Calculations on the reaction [C2H3O2]* + Hf(NO3)4 → NO3* + [C2H3O2]Hf(NO3)3* at a full inhibitor layer of acetic acid (bound by AcOH + OH* → C2H3O2* + H2O; 6.7 per nm²), less one molecule per cell, on amorphous HfO₂ surface bearing 6.7 OH groups per nm² (1.19 nm² slab cell, gas phase at 10 Pa) with transition-state theory on HSE06-D3(BJ)//r²SCAN+rVV10 (remark: not checked against measurements; from a constrained structure, not a true saddle; one patch of a glass that a learned potential made; with estimated vibrations) yield a log10[k(250 °C)/s⁻¹] for the adsorbed precursor state reacting of -5.3.